Compound	Symmetry	Case	Method	Remark	Equilibrium activation energy for diffusion by the Sc vacancy mechanism, relative to its most stable site (Sc-rich limit) [eV]	Equilibrium activation energy Q for diffusion via Sc vacancies in the Al-rich limit, measured from its lowest-energy site [eV]
ScAl	Pm$\bar{3}$m	Hf solute, rich limits set by the pure elements or spontaneous vacancies, ignoring other compounds	r²SCAN	this method missed its lab check; this route is in doubt	3.54	1.93